Computed values

With DFT (PBE), we obtain for Ge5C3 [P-43m] an average volume per atom of 14.9 Å3/atom.